According to hybrid DFT (HSE06), the Pt(La) defect in cubic La2O3 [Ia-3] (24d site, 6-fold O coordination, mean distance 2.45 Å) has a minimum Pt–O interatomic distance in charge state 0 of 1.97 angstrom, an off-center displacement of Pt (charge state 0) of 0.87 angstrom, a minimum Pt–O interatomic distance in charge state -1 of 2.07 angstrom, an off-center displacement of Pt (charge state -1) of 1.08 angstrom, a minimum Pt–O interatomic distance in charge state -3 of 1.99 angstrom and an off-center displacement of Pt (charge state -3) of 1.77 angstrom. According to DFT (r2SCAN), the Pt(Ta) defect in ferroelectric LiTaO3 has a minimum Pt–O interatomic distance in charge state 0 of 1.96 angstrom, an off-center displacement of Pt (charge state 0) of 0.10 angstrom, a minimum Pt–O interatomic distance in charge state -1 of 2.01 angstrom, an off-center displacement of Pt (charge state -1) of 0.11 angstrom, a minimum Pt–O interatomic distance in charge state -2 of 2.03 angstrom and an off-center displacement of Pt (charge state -2) of 0.09 angstrom. At the DFT (r2SCAN) level, interstitial Pt in rhombohedral BaTiO3 [R3m] (remark: this charge state isn't settled) shows a minimum Pt–O interatomic distance in charge state +6 of 1.92 angstrom and a minimum Pt–O interatomic distance in charge state +1 of 2.03 angstrom. At the DFT (r2SCAN) level, Pt on Al's site in MgAl2O4 spinel [Fd-3m] (remark: this charge state isn't settled) shows a minimum Pt–O interatomic distance in charge state -1 of 2.05 angstrom, an off-center displacement of Pt (charge state -1) of 0.01 angstrom, a minimum Pt–O interatomic distance in charge state -3 of 2.03 angstrom and an off-center displacement of Pt (charge state -3) of 1.08 angstrom. At the DD-RSH-CAM level, the Pt(i) defect in cubic Sc2O3 [Ia-3] shows a minimum Pt–O interatomic distance in charge state +4 of 2.00 angstrom, a minimum Pt–O interatomic distance in charge state +2 of 2.00 angstrom and a minimum Pt–O interatomic distance in charge state 0 of 1.98 angstrom.